Computed values

InGaAl3P5 [P1], neutral point defect Va_Al (site 2 of 3), 40 atoms per supercell
functional: MGGAC
net spin moment of the cell: 2.995 μB
largest spin moment on one atom: 0.326 μB

SrGe2O5 [C2/c], point defect Ga_Ge (6-fold site), substituted fraction x = 1/8
functional: GGA-PBEsol
net spin moment of the cell: 1 μB
largest spin moment on one atom: 0.221 μB

zinc-blende ZnS [F-43m], point defect Pt_Zn, substituted fraction x = 1/16
functional: GGA-PBEsol
net spin moment of the cell: 2 μB
largest spin moment on one atom: 0.745 μB

BaAg2F8 [I422], Zn substituting for Ag, 1 in 6
functional: r²SCAN
net spin moment of the cell: 1 μB
largest spin moment on one atom: 0.292 μB

BaTa6O16 [Amm2], point defect Ru_Ta (site 4 of 4), 16.7% Ru-doped
functional: r²SCAN+D3(BJ)
remark: doubtful: the moment doesn't fit the electron count, so bands are partly filled on this k-mesh
net spin moment of the cell: 1.4 μB
largest spin moment on one atom: 0.772 μB

orpiment (arsenic trisulfide), point defect Cd_As (site 2 of 2), substituted fraction x = 1/16
functional: r²SCAN+D3(BJ)-ATM
net spin moment of the cell: 1 μB
largest spin moment on one atom: 0.270 μB

CdIn2GeN4 [I-42m], neutral Cd vacancy, 32-atom cell
functional: GGA-PBEsol
net spin moment of the cell: 2 μB
largest spin moment on one atom: 0.338 μB

Cd2SnO4 [Pbam], Au substituting for Sn, 1 in 4
functional: GGA-PBEsol
remark: doubtful
net spin moment of the cell: 0.438 μB
largest spin moment on one atom: 0.159 μB